spinel MnFe₂O₄, (1 1 0) surface plane by r²SCAN+U -> surface formation energy 1.6 J m⁻²
AgInSeS in #24, (1 1 0) surface plane by r²SCAN+rVV10 -> surface formation energy 0.5 J m⁻²
TiGe in #198, (1 1 0) surface plane by r2SCAN -> surface formation energy 1.2 J m⁻²
RbEuAsSe₃ in #14, (1 1 -1) surface plane by r²SCAN+rVV10 -> surface formation energy 0.4 J m⁻²
YAg4Al2 in I4/mmm, (211) surface by r2SCAN -> surface formation energy 1.2 J m⁻²
Lu₂In in #194, (10-10) surface plane by r2SCAN -> surface formation energy 1.2 J m⁻²
Fe₁₅O₁₆ in #1, (0 0 1) surface plane by r2SCAN -> surface formation energy 0.8 J m⁻²
CsCl-type LiPd in #221, (1 1 0) surface plane by PBEsol -> surface formation energy 1.2 J m⁻²
Ag₂HgSnTe₄ in #121, (1 0 1) surface plane by r²SCAN+rVV10 (remark: perhaps lowered by a distortion) -> surface formation energy 0.4 J m⁻²
La2In in P-6m2, (11-23) surface by r2SCAN -> surface formation energy 0.9 J m⁻²
TaIr₃Al₂ in #123, (1 0 0) surface plane by r2SCAN -> surface formation energy 3.0 J m⁻²
Sr₁₅ZnCo₈Nb₈O₄₈ in #1, (1 0 0) surface plane, without spin polarization by r²SCAN+U -> surface formation energy 1.3 J m⁻²
Nb₂PtAl₃ in #194, (11-20) surface plane by r2SCAN -> surface formation energy 2.2 J m⁻²
Zr₂TiO₆ in #60, (3 1 1) surface plane by r2SCAN -> surface formation energy 1.2 J m⁻²
Ta5Au in Cmmm, (151) surface by r2SCAN -> surface formation energy 2.6 J m⁻²
InGaN2 in I-42d, (111) surface by r²SCAN+rVV10 (remark: may be polar) -> surface formation energy 2.4 J m⁻²